First-principles data

- copper dialuminide (space group I4/mcm), randomly distributed Mg_Al substitutional defects, 6.2 defects per 100 lattice sites, i.e. 9% of the Al sublattice: r2SCAN on PBEsol geometries approx. Cu share of PDOS(E_F) 55 %, approx. Al share of PDOS(E_F) 42 %, approx. Mg share of PDOS(E_F) 3 %
- titanium nitride (space group Fm-3m), randomly distributed Ru_Ti substitutional defects, 2.9 defects per 100 lattice sites, i.e. 6% of the Ti sublattice: r2SCAN on PBEsol geometries approx. Ti share of PDOS(E_F) 84 %, approx. N share of PDOS(E_F) 11 %, approx. Ru share of PDOS(E_F) 5 %